DFT results

Within WC, Y3Zr2TiN6 (C2/m) (remark: doubtful: it includes the strain energy of another functional's geometry) is found to have a ΔE_mix vs. R3̄m YTiN₂ and R3̄m YZrN₂ of 14.36 meV atom⁻¹.